According to r2SCAN+rVV10, CrSb3 (space group Im-3) has a mass density of 6.49 g/cm³, a formation energy with respect to competing phases of 20 meV atom⁻¹, a cohesion energy of 3.09 eV per atom and a DOS at the Fermi level of 0.06 per eV per atom.

According to DFT (PBE), ScRh3 (space group Pm-3m) has a mass density of 9.71 g/cm³, a formation energy with respect to competing phases of -81 meV atom⁻¹, a cohesion energy of 5.93 eV per atom and a DOS at the Fermi level of 1.01 per eV per atom.

At the r2SCAN meta-GGA level, Ce3Ni6Si2 (space group Im-3m) shows a mass density of 8.16 g/cm³, a formation energy with respect to competing phases of 26 meV atom⁻¹, a cohesion energy of 5.02 eV per atom and a DOS at the Fermi level of 0.94 per eV per atom.

At the r2SCAN meta-GGA level, Cs2MgPuO6 (space group I4/mmm) shows a mass density of 6.02 g/cm³, a formation energy with respect to competing phases of 193 meV atom⁻¹, a cohesion energy of 4.46 eV per atom and a DOS at the Fermi level of 0.19 per eV per atom.

According to DFT (PBE), Mn4Co4CuSn (space group R-3m) has a magnetic moment per atom of 1.71 Bohr magnetons per atom.

At the an optimally tuned hybrid (PBE-based) level, alpha-barium pentafluoroaluminate shows a tuned short-range Hartree–Fock exchange fraction of 46.5 % and a Wannier spread Ω of the orbital used for tuning of 0.58 Å².

At the r2SCAN+rVV10 level, K2PdO2 (space group Immm) shows a mean atomic volume of 15.8 A^3/atom.

At the r2SCAN+rVV10 level, NpF3 (space group P63/mmc) shows a magnetic moment per atom of 1.00 Bohr magnetons per atom.

At the DFT (PBE) level, VMo2S4 (space group C2/m) shows a magnetic moment per atom of 0.00 Bohr magnetons per atom.

At the r2SCAN meta-GGA level, Sr2NiIrO6 (space group P4/m) shows a formation energy per atom of -1.85 eV per atom.

According to DFT-LDA, GeP2 (space group P-421m) has a formation energy per atom of -0.01 eV per atom.

In the lab, CaCd2As2 (P-3m1) shows a density of 5.74 g/cm³ (CaAl2Si2 type, X-ray density, X-ray diffraction). According to r2SCAN+rVV10, CaCd2As2 (space group P-3m1) has a mass density of 5.78 g/cm³, a formation energy with respect to competing phases of -87 meV atom⁻¹ and a cohesion energy of 2.94 eV per atom.

According to r2SCAN meta-GGA, AgSrSF (space group P4/nmm) has a magnetic moment per atom of 0.00 Bohr magnetons per atom.

At the r2SCAN+U level, Mn2TcO4 (space group Imma) shows a calculated E_g (direct) of 0.39 eV.

At the HSE06 hybrid DFT level, strontium nitride chloride (Sr2NCl) (space group R-3m) shows a calculated E_gap of 2.92 eV.

According to r2SCAN meta-GGA, LuCo4P3 (space group P4/mmm) has a formation energy per atom of -0.77 eV per atom.

According to r2SCAN+rVV10, Tl2Cu2HfSe4 (space group C222) has a mass density of 7.68 g/cm³, a formation energy with respect to competing phases of 50 meV atom⁻¹ and a cohesion energy of 4.10 eV per atom.

At the rev-vdW-DF2 level, NaGeP (space group P63mc) shows a formation energy per atom of -0.31 eV per atom.

According to r2SCAN meta-GGA, SmMgZn2 (space group Fm-3m) has a mass density of 6.27 g/cm³, a formation energy with respect to competing phases of -55 meV atom⁻¹ and a DOS at the Fermi level of 0.35 per eV per atom.

At the r2SCAN meta-GGA level, V4H7 (space group P-43m) shows a magnetic moment per atom of 0.00 Bohr magnetons per atom.

At the r2SCAN meta-GGA level, SrEuNb2O6 (space group Imm2) shows a mass density of 6.65 g/cm³, a formation energy with respect to competing phases of 12 meV atom⁻¹, a cohesion energy of 6.46 eV per atom and a DOS at the Fermi level of 0.29 per eV per atom.

According to r2SCAN meta-GGA, ZrPtGe (space group F-43m) has a mass density of 10.15 g/cm³, a formation energy with respect to competing phases of -222 meV atom⁻¹ and a cohesion energy of 6.21 eV per atom.

At the r2SCAN meta-GGA level, MgZn2(SO4)3 (space group I-4) shows a mass density of 2.64 g/cm³, a formation energy with respect to competing phases of 32 meV atom⁻¹ and a cohesion energy of 4.37 eV per atom.

According to HSE06 hybrid DFT, NaFeS2 (space group Cm) has a calculated E_g (direct) of 2.02 eV.